Calculated properties

Within r²SCAN, intermetallic Pd5AgAu6 in Cmmm is found to have an ε′(633 nm) of -6.5 and an imaginary permittivity ε″ at 633 nm of 16.

C16H15N3O2S in P-1 was studied in r2SCAN+rVV10, where its density of states effective mass for electrons equals 4.7 m_0, its conduction-band effective DOS at room temperature equals 2.5e+20 cm⁻³, its splitting between the lowest and second-lowest conduction bands equals 0.16 eV, its hole mass equals 1.9 m_0, its hole DOS mass m_dh equals 4.9 m_0 and its effective density of states in the valence band at room temperature equals 2.7e+20 cm⁻³.

bismuth(III) sulfate (Bi2(SO4)3) in P21/c was studied in r2SCAN shifted to the HSE06 gap, where its n at 589 nm along the indicatrix axis 7° from the crystallographic c axis equals 1.78, its principal refractive index at 589 nm (axis close to the bc-plane normal) equals 1.80 and its refractive index n_b at 589 nm equals 1.80.

Within r2SCAN+U, strontium cobalt fluoride (SrCoF5) in C2/c is found to have an average spin moment m_s per Co site including the moments it induces of 4 μ_B.